DFT results

Formula	Symmetry	Case	Theory	Remark	Result
a-SiO2 with a surface OH coverage of 4.1 per nm²	-	reaction O-H* + MoO2Cl2 → O-MoO2Cl* + HCl at a full inhibitor layer of dichlorodimethylsilane (bound by SiMe2Cl2 + H* → SiC2H6Cl* + HCl; 2.8 per nm²), 1.45 nm² cell, gas at 10 Pa	transition-state theory on r2SCAN+rVV10	not checked against measurements; one patch of a glass that a learned potential made; the slab has a lower form; with estimated vibrations	Arrhenius E_a of the reaction from the adsorbed state at 400 °C 0.77 eV; log10(A / s⁻¹) for the reaction from the adsorbed state at 400 °C 11.8; log10 of the forward rate constant from the adsorbed state (s⁻¹) at 400 °C 6.1; lg(k_rev/s⁻¹), T = 400 °C 11.3; log10 of the reaction probability per impingement at T = 400 °C -8.1
polar orthorhombic (Pca21) ZrO2 with Ti on 6.25% of the cation sites	-	(111) film at +2% biaxial strain, one quasi-random Zr30Ti2O64 cell, uniform polarization reversal with oxygen crossing the cation planes, through Pbcm	r2SCAN+rVV10	this method missed its lab check; real films switch at far lower fields	intrinsic coercive field for forward switching, from the steepest slope of the energy path 12.9 MV/cm; intrinsic switching field from the maximum slope of the energy path, backward 13.8 MV/cm
the reaction Mo((CH3)3CN)(N(CH3)2)2* → Mo((CH3)3CN)(N(CH3)2)* + N(CH3)2* on Si-terminated tetragonal MoSi2(112)	-	-	rev-vdW-DF2	the barrier may be too low, as DFT didn't follow the whole path	d_TS(Mo-N), breaking bond 3.03 angstrom; ν_imag of the transition state (magnitude, slab frozen) 22 cm^-1; net adsorbate charge at the transition state from Bader analysis -0.89 e; ZPE correction to the forward barrier -0.05 eV
*Mo(H2O)(NH) → *Mo(NH) + *H2O on β-Mo2N(001) (Mo/N-terminated)	-	-	harmonic transition-state theory on RPBE//rev-vdW-DF2	the program warned about an electronic state	log10 k_b (s⁻¹ per site, unit coverages) at 300 °C 10.1
TiO2 with an amorphous structure	-	reaction Ti-O + H2O → Ti-OH + H-O of one molecule with one Ti-O bond, at one 1.92 Å bond picked for a low transition state, with the attacked Ti bonded to 5 O, and the leaving O to 3 Ti at angles of 105° and 114° to the bond	r2SCAN+rVV10	a learned potential made the glass; other bonds change too; the attacked bond doesn't fully break	zero-point correction to E_TS, with the free gas and the empty glass as reference 0.02 eV; zero-point vibrational energy correction to the reaction energy (isolated molecule and bare glass as reactants) 0.10 eV
e + CHCl2I → Cl + CHClI+ + 2e (dissociative ionization, gas phase)	-	-	ωB97M-V//ωB97X-D3(BJ)	-	thermochemical onset at 0 K 11.15 eV
the reaction SiH2Cl2* → SiH2Cl* + Cl* on Si-terminated TaSi2(10-12)	-	-	optB88-vdW//rev-vdW-DF2	the same calculation in rev-vdW-DF2 missed its lab check	barrier height from the adsorbed reactant to the transition state 0.29 eV; energy of the activated complex relative to the reactant in the gas phase -0.44 eV
aqueous half-reaction [MnO4]⁻ + e⁻ ⇌ [MnO4]²⁻	-	-	ωB97M-V/C-PCM//B3LYP-D4 with no outer waters and a literature proton hydration energy	the same calculation in ωB97M-V/SMD missed its lab check	E° vs SHE 0.57 V
asymmetric 43° (-6 4 2 11)/(3 -2 -1 -1) grain boundary in hcp Ru	-	-	PBEsol + Landauer transport	the same calculation in r2SCAN missed its lab check	specific resistance 0.814 fΩ m²; mean reflection coefficient for electrons arriving from the (-6 4 2 11) grain 59.7 %; mean reflection coefficient for electrons arriving from the (3 -2 -1 -1) grain 53.9 %; Landauer–Büttiker conductance per unit area 0.6978 ×10¹⁵ S/m²
hydroxylated (111)-oriented MgO slab with 13.1 bridged OH groups per nm²	-	Cl atom (bonded to Al; accepting 2 H bonds from O) of intact adsorbed AlMe2Cl, coverage 1.09 per nm²	r2SCAN ΔSCF on r2SCAN+rVV10 geometries	its lab check passed, but had no case like this	Cl 2p3/2 BE (vs. E_vac of the adsorbate-free surface, one-point calibration to experiment) 201.80 eV
bare TiN(100) surface	-	reaction MoO2Cl2 → MoO2Cl2* (between the inhibitors) at a full inhibitor layer of 1-hexyne (bound by BuCCH → C6H9* + ½ H2; 5.6 per nm²), less one molecule per cell,, 1.78 nm² cell	rev-vdW-DF2//r2SCAN+rVV10	not checked against measurements	ΔE_r for forming the adsorbed products from the non-interacting reactants -3.97 eV
C (carbon)	Fd-3m	substitutional arsenic (As_C), charge 0, spin 1/2, about C3v symmetry, nucleus: C with 4 C at 1.54 to 1.56 Å, 2.93 Å from the atom with the most spin, mean of 3 alike	HSE06	the cell is far too small for this state	smallest-magnitude principal component of the carbon-13 HFC tensor 26.9 MHz; intermediate-magnitude principal value of the ¹³C hyperfine tensor 27.2 MHz; largest-magnitude principal component of the carbon-13 HFC tensor 27.6 MHz; core contribution to A_iso(¹³C) 0.92 MHz
amorphous ternary oxide containing gallium and zinc in a mole ratio of 1 to 2	-	O atom (bonded to 1 Ga and 2 Zn; 3.11 Å from the defect) at an O vacancy holding one H (charge -1; as H on metal; the missing O was bonded to 2 Ga and 2 Zn; nearest metals Ga at 1.8 Å, Zn at 2.6 Å, Zn at 2.8 Å, Zn at 3.3 Å and Zn at 3.4 Å)	HSE06 on r2SCAN geometries	such values missed their lab check; a learned potential made the glass; metals trap two of the electrons, and in HSE06 such forms are almost never as stable as charge +1; includes a lasting rearrangement of the glass	¹⁷O quadrupole coupling C_Q (eQV_zz/h) 4.93 MHz
a-Si3N4 with 4.3 NH2/nm² and 4.3 NH/nm²	-	MoO2Cl2 adsorbed on a full inhibitor layer of acetylacetone (enol) (bound by Hacac + NH2* → C5H7O2* + NH3; 3.4 per nm²), 1.16 nm² cell	optB88-vdW//r2SCAN+rVV10	not checked against measurements; one patch of a glass that a learned potential made; the slab has a lower form	molecular adsorption energy (negative if bound) -1.00 eV
Si2N2O with an amorphous structure	-	reaction Si-O + H2 → Si-H + H-O of one molecule with one Si-O bond, at one 1.68 Å bond picked for a low product, with the attacked Si bonded to 3 O and 1 N, and the leaving O to 2 Si at an angle of 89° to the bond	r2SCAN+rVV10	this method missed its lab check on reaction energies; a learned potential made the glass; other bonds change too	Gibbs energy of reaction Δ_rG (25 °C, all partial pressures 1 bar) 0.50 eV; Gibbs energy of reaction Δ_rG (400 °C, all partial pressures 1 bar) 0.98 eV; Gibbs energy of reaction Δ_rG (900 °C, all partial pressures 1 bar) 1.62 eV
Ge(110) slab with H atoms on the remaining surface sites	-	band of the Ge-H stretch of GeH bonded to three Ge (3 modes per cell) at the reacting site after the step Si2H6(g) → Si2H5* + H* (at two bonded surface atoms (bare Ge and bare Ge)), 1.4 nm² cell	PBEsol	the product may have lower forms	ω_harm (intensity-weighted mean) 1980 cm^-1